Simulation summary

| crystal | case | method | remark | Rice-Wang change in work of separation per solute atom, solute at its most stable site on either fracture surface (negative if embrittling) [eV] |
|---|---|---|---|---|
| Ta segregated at the Σ5 (210)[001] symmetric tilt grain boundary in bcc Mo | solute concentration at the boundary of 1 atom/0.89 nm² | RPBE | only its sign in r2SCAN was checked against measurements | 0.12 |
| Al at the Σ13 (431)[-111] symmetric tilt grain boundary in fcc Cu | solute concentration at the boundary of 1 atom/0.98 nm² | RPBE | only its sign in r2SCAN was checked against measurements | 0.09 |